DFT results

NbRe [Cmmm] was studied in r²SCAN, where its formation energy equals -0.21 eV/atom.
hexagonal ScHfNi4Al2 [P-6m2] was studied in r²SCAN, where its formation energy equals -0.62 eV/atom.